First-principles data

The reaction Si-H* + HfCp(NMe2)3 → Si-NMe2* + HfH(C5H5)(NMe2)2 (HfCp(NMe2)3 = (cyclopentadienyl)tris(dimethylamido)hafnium) on H/4H-SiC(0001) (one H on every first-layer Si) (0.98 nm² supercell, gas pressure 10 Pa) was studied in transition-state theory on ωB97M-V//r²SCAN+rVV10 (remark: r2SCAN+rVV10 missed its lab check on sticking probabilities; on the hexagonally stacked one of this polytype's two terraces; with estimated vibrations), where its lg(k/s⁻¹) for the reaction starting from the adsorbed state, 250 °C equals -15.2. Within transition-state theory on r²SCAN+rVV10, the reaction [C6H6N]* + MoCl5 → Cl* + [C6H6N]MoCl4* at a full inhibitor layer of aniline (bound by aniline → C6H6N* + ½ H2; 4.0 per nm²) on Ru(0001), with a quarter layer of O in hcp hollows (2×2) (1.76 nm² cell, gas at 10 Pa) (remark: not checked against measurements; an unconfirmed saddle; each molecule is taken to wait as the bound ion; the adsorbed precursor is ionized, so this holds only at about one per cell; the product can fall back, so it assumes a further step that takes 1 s; with estimated vibrations) is found to have a base-10 logarithm of the per-site net rate in s⁻¹ at 250 °C, assuming no competing reactions of -10.3, a base-10 logarithm of the per-site net rate in s⁻¹ at 400 °C, assuming no competing reactions of -6.7 and a base-10 logarithm of the per-site net rate in s⁻¹ at 550 °C, assuming no competing reactions of -6.8. Within RPBE//r²SCAN+rVV10, H2 adsorbed on a full inhibitor layer of methanethiol (bound by MeSH → CH3S* + ½ H2; 8.1 per nm²) on bare W(110) (1.48 nm² cell) (remark: r2SCAN+rVV10 missed its lab check on layers' densities and losses) is found to have a molecular adsorption energy (negative if bound) of 0.07 eV. H2 adsorbed on a full inhibitor layer of ethanol (bound by EtOH + OH* → C2H5O* + H2O; 5.7 per nm²) on OH-covered wurtzite CoO(0001) (5.7 bridging OH/nm²) as a model for the native oxide on Co (1.40 nm² of surface per supercell) was studied in r²SCAN+rVV10 (remark: includes a rearrangement of the surface; the reference surface relaxed to a lower form), where its dipole moment change per cell upon adsorption (positive end outward = positive) equals -0.04 e Å, its ZPE correction to the adsorption energy equals 0.07 eV and its harmonic adsorption entropy at 250 °C and 1 bar equals -88 J/(mol K). H2 adsorbed on methylated amorphous SiO2 (a model of SiOCH), with 2.8 Si-CH3 and 1.4 OH per nm², carrying the product of O-H* + CoCp2 → O-Co(C5H5)* + CpH (1.45 nm² supercell, gas pressure 10 Pa) was studied in transition-state theory on optB88-vdW//r²SCAN+rVV10 (remark: not checked against measurements; one patch of a glass that a learned potential made; the precursor's own reaction is doubtful; the slab may have a lower form), where its base-10 logarithm of the equilibrium fractional coverage of the intact adsorbate at 250 °C, without reactions equals -5.5. The reaction ZnEt2 → ZnEt* + Et* (ZnEt2 = diethylzinc) at a full inhibitor layer of aniline (bound by aniline → C6H6N* + ½ H2; 4.5 per nm²), less one molecule per cell, on pristine (100) surface of TiN (1.78 nm² of surface per supercell) was studied in r²SCAN+rVV10, where its Bader charge of the reacting Ti atom at the transition state equals 1.92 e, its Bader charge of the reacting N atom at the transition state equals -1.68 e, its Bader charge of the reacting Zn atom at the transition state equals 0.91 e and its Bader charge of the reacting C atom at the transition state equals -0.48 e. Within optB88-vdW//r²SCAN+rVV10, the reaction MoCp2H2 → MoH(C5H5)2* + H* (MoCp2H2 = bis(cyclopentadienyl)dihydridomolybdenum) on amorphous HfO2 with 6.7 OH per nm² (1.19 nm² cell) (remark: r2SCAN+rVV10 missed its lab check on barriers; from a constrained structure, not a true saddle; one patch of a glass that a learned potential made) is found to have an Ea from the adsorbed state of 2.56 eV and an ETS relative to the separated reactants of 1.14 eV. Within transition-state theory on rev-vdW-DF2//r²SCAN+rVV10, MoCl5 adsorbed on a full inhibitor layer of (dimethylamino)trimethylsilane (bound by SiMe3(NMe2) + H* → SiC3H9* + C2H7N; 2.7 per nm²) on a-MoO3 with 4.1 OH/nm² (Mo native oxide model) (1.46 nm² of surface per supercell) (remark: not checked against measurements; a surface atom is drawn up, over an unknown barrier; one patch of a glass that a learned potential made; with estimated vibrations) is found to have a common logarithm of k_des in s⁻¹ for the molecularly adsorbed species leaving intact at 250 °C of 13.0. The reaction Ru(tmm)(CO)3 → RuC6H6O2* + CO* (Ru(tmm)(CO)3 = tricarbonyl(trimethylenemethane)ruthenium) at a full inhibitor layer of aniline (bound by aniline → C6H6N* + ½ H2; 3.9 per nm²) on (2×1) oxygen-covered Mo(110) surface (½ ML in threefold sites) (1.82 nm² supercell, gas pressure 10 Pa) was studied in transition-state theory on r²SCAN+rVV10 (remark: not checked against measurements; a higher saddle may lie on the way; from a constrained structure, not a true saddle; the inhibitors move aside, over an unknown barrier; with estimated vibrations), where its Arrhenius Ea of the reaction from the adsorbed state at 250 °C equals 3.03 eV, its lg(k/s⁻¹) for the reaction starting from the adsorbed state, 250 °C equals -16.7, its log10 of the rate constant of the reverse reaction in s⁻¹ at 250 °C equals 4.7 and its log₁₀ of the forward reaction rate per surface site (s⁻¹) at 250 °C, back reaction ignored equals -26.7. Within transition-state theory on ωB97M-V//r²SCAN+rVV10, the reaction O-H* + Si3H8 → O-SiH2(SiH3)* + SiH4 on a-Al2O3 with a surface OH coverage of 7.2 per nm² (1.11 nm² supercell, gas pressure 10 Pa) (remark: r2SCAN+rVV10 missed its lab check on sticking probabilities; one patch of a glass that a learned potential made; other bonds change too; the slab has a lower form; with estimated vibrations) is found to have a log10 of the rate constant of the reverse reaction in s⁻¹ at 250 °C of -6.9 and a log10 of the fraction of impinging molecules that react at 250 °C of -8.3. Within transition-state theory on rev-vdW-DF2//r²SCAN+rVV10, the reaction Si-H* + MoCl5 → Si-Cl* + MoHCl4 on (0001)-oriented β-Si3N4 surface exposing 6.0 Si-H sites/nm² and 6.0 NH sites/nm² (1.50 nm² supercell, gas pressure 10 Pa) (remark: this method missed its lab check on sticking probabilities; includes a rearrangement of the surface; the adsorbed molecule has a nearly broken bond; with estimated vibrations) is found to have a base-10 logarithm of the per-site net rate in s⁻¹ at 150 °C, assuming no competing reactions of -7.1, a base-10 logarithm of the per-site net rate in s⁻¹ at 250 °C, assuming no competing reactions of -6.0, a base-10 logarithm of the per-site net rate in s⁻¹ at 350 °C, assuming no competing reactions of -5.3 and a base-10 logarithm of the per-site net rate in s⁻¹ at 450 °C, assuming no competing reactions of -4.8. The reaction Si(OH)(OtBu)3 → Si(OtBu)3* + OH* (Si(OH)(OtBu)3 = tris(tert-butoxy)(hydroxy)silane) on bare copper(111) (1.48 nm² of surface per supercell) was studied in r²SCAN+rVV10 (remark: not checked against measurements), where its reaction energy to the adsorbed products relative to the separated reactants (annealed surface) equals -0.45 eV.